Computed values

Formula	Space group	System	Theory	Result
RhAl3	Pm-3m	(111) face, 11.1 Å slab	GGA-PBEsol	density of states N(E) averaged over approximately EF ± 0.2 eV 0.322 states/eV per atom
pyrite-type PdS2	-	Cl-on-S substitution, 1 of 16 replaced	RPBE	density of states N(E) averaged over approximately EF ± 0.4 eV 0.595 states/eV per atom